Simulation summary

| Crystal | Symmetry | System | Method | Remark | Result |
|---|---|---|---|---|---|
| Sc8InS4 | I4/m | (101) surface, 6.9 Å film | DFT-PBEsol | - | work function 3.1 eV |
| Sr2Pd2Au2As2BiSb | No. 74 | - | DFT-r2SCAN | - | density of states within about 0.4 eV of the Fermi energy 0.406 states/eV per atom; ΔE_mix vs. P4/nmm SrPdAuAsSb and P4/nmm SrPdAuAsBi -4.193 meV atom⁻¹ |
| RbTmO2 | No. 166 | - | DFT-PBEsol | - | magnetization M 0.5 μB/atom |
| GdCo2Si2 | No. 139 | neutral Si-site vacancy (VSi), 40-atom cell, chemical potentials of the pure elements | DFT-PBEsol | - | E_f 3.9 eV |
| In4P3Sb | No. 160 | neutral P antisite on the Sb site (PSb), 32-atom supercell | HISS | - | calculated maximum bandgap in the neighbourhood of the Fermi energy 0.455 eV; calculated HOMO-LUMO gap 0.455 eV |
| Mg3HfAu4(110) surface | No. 123 | film thickness 9.1 Å | r2SCAN+SOC | doubtful: it includes the strain energy of another functional's geometry | specific surface energy 1.1 J/m2 |
| La6CoZn2 | No. 189 | Au atom occupying a Zn lattice site (AuZn), 1 out of 6 | optB88-vdW | - | density of states within about 0.4 eV of the Fermi energy 1.269 states/eV per atom |
| VCrRuGa(110) surface | No. 216 | film thickness 8.4 Å | DFT-PBEsol | doubtful | density of states within about 0.2 eV of the Fermi energy 0.735 states/eV per atom; electron spin polarization in an energy window around EF -6.46 %; largest single-site spin moment (m_max) 2.879 μB |
| TiMo5IrAg | Pmm2 | - | DFT-r2SCAN | - | density of states within about 0.4 eV of the Fermi energy 0.939 states/eV per atom |
| Hf2RuAl3 | No. 166 | neutral Hf-site vacancy (VHf), 24-atom cell, chemical potentials of the pure elements | PET-MAD-S 1.6 (machine-learned potential) | - | E_f 3.5 eV |
| NiCuAl4(10-10) surface | No. 164 | film thickness 7.3 Å | DFT-PBEsol | - | specific surface energy 1.2 J/m2 |
| Ti2IrRh | No. 63 | - | r2SCAN+D3(BJ)-ATM | - | density of states within about 0.2 eV of the Fermi energy 0.429 states/eV per atom |
| FeCo3Ni12 | No. 123 | Mn atom occupying a Co lattice site (MnCo) (site 1 of 2), 8.33% Mn substitution | DFT-r2SCAN | - | cell parameter a 3.498 Å; unit-cell parameter c 14.02 Å; mean dopant–neighbour distance over the 12 closest atoms 2.492 Å; relative change in volume per atom 0.295 % |
| YRhPO | No. 129 | - | DFT-r2SCAN | - | heat of formation -2.3 eV/atom |
| ScGe2TaO8 | No. 82 | neutral Ta antisite on the Ge site (TaGe) (site 1 of 2), 24-atom supercell | DFT-PBEsol | - | net magnetic moment of the simulation cell (spin only) 1 μB; largest single-site spin moment (m_max) 0.181 μB |
| IrMnO4 | I41md | neutral O interstitial, 24-atom cell | CAM-B3LYP | doubtful | calculated maximum bandgap in the neighbourhood of the Fermi energy 4.273 eV; calculated HOMO-LUMO gap 4.273 eV; net magnetic moment of the simulation cell (spin only) 0.000 μB; largest single-site spin moment (m_max) 2.872 μB |